Calculated properties

crystal  space group  method  density of electronic states g(E) within roughly 0.2 eV on either side of the Fermi level [states/eV per atom]
monoclinic Ca3Ag4In2  C2/m, monoclinic  mBEEF  0.514